First-principles data

With r²SCAN+rVV10, we obtain for the reaction O-H* + Mo(NtBu)2(NMe2)2 → O-Mo(NtBu)2(NMe2)* + HNMe2 (Mo(NtBu)2(NMe2)2 = bis(tert-butylimido)bis(dimethylamido)molybdenum) at a full inhibitor layer of ethanol (bound by EtOH + OH* → C2H5O* + H2O; 5.4 per nm²), less one molecule per cell, on amorphous Al2O3 surface bearing 7.2 OH groups per nm² (surface cell area 1.11 nm²) (remark: one patch of a glass that a learned potential made; the slab has a lower form) a reacting H-N distance at the transition state of 1.36 Å, a reacting Mo-O distance at the transition state of 2.26 Å, a reacting O-H distance at the transition state of 1.13 Å and a reacting Mo-N distance at the transition state of 2.13 Å.
With r²SCAN, we obtain for interstitial C at the asymmetric 52.2° grain boundary (3 -4 0)/(2 -11 10) (Σ75) in fcc Cu (site ranked 3 of 70 from the most stable by a learned potential, 1.04 solute atoms per nm²) (remark: not checked against measurements; may depend on the cell's size) a segregation energy from its most stable site in bulk Cu (negative if bound) of -0.80 eV.
With RPBE//rev-vdW-DF2, we obtain for the surface reaction BF2_ads → BF_ads + F_ads on single-crystal Mo(110) an activation barrier from the adsorbed reactant of 0.40 eV.
Calculations on the reaction CH3CCHCCH2* → CH2CCHCCH2* + H* on Al-terminated RuAl(100) with harmonic transition-state theory on rev-vdW-DF2 (remark: this method missed its lab check on barriers) yield a log10 of the forward rate constant in s⁻¹ (200 °C) of -0.8, a log10 of the forward rate constant in s⁻¹ (300 °C) of 1.4, a log10 of the forward rate constant in s⁻¹ (400 °C) of 3.0 and a log10 of the backward rate constant in s⁻¹ (300 °C, per site at unit coverages) of 6.2.
With ωB97M-V//ωB97X-D3(BJ), we obtain for the gas-phase dissociation InMe(NEt2) → InMe + NEt2 (remark: not checked against measurements) a bond dissociation energy at 0 K of 1.02 eV.
With PBEsol ΔSCF on r²SCAN+rVV10 geometries, we obtain for a C atom (bonded to 2 C and O) of intact adsorbed acetylacetone (enol) on pristine monoclinic HfO2(001) (adsorbate coverage of 0.95 per nm²) (remark: its lab check passed, but had no case like this; the surface is metastable, as it has a lower form; at best metastable, as a reacted form is lower; a bond of the surface opens) a core-level C 1s binding energy (from the vacuum level of the adsorbate-free surface, calibrated to one measured line) of 291.86 eV.
Calculations on HCOOH(ads) → CHOH(ads) + O(ads) on Rh(111) at a CO precoverage of 6.0 nm⁻² (supercell area of 1.01 nm²) with r²SCAN+rVV10//rev-vdW-DF2 (remark: the same calculation in rev-vdW-DF2 missed its lab check on clean surfaces' barriers; the slab's lower magnetic state isn't used) yield an activation barrier from the adsorbed reactant of 1.35 eV, a reverse activation barrier from the separately adsorbed products of 0.85 eV and an energy of the transition state relative to the gas-phase reactant of 0.13 eV.
With PBE0-D3(BJ)//ωB97X-D3(BJ), we obtain for gaseous SiCl2(C2H4) (name: dichloro(ethylene)silicon) (remark: not checked against measurements) a vertical ionization energy of 9.34 eV, an adiabatic ionization energy of 8.41 eV, an adiabatic electron affinity (the anion is rearranged) of 0.68 eV and an anion vertical detachment energy (the anion is rearranged) of 2.56 eV.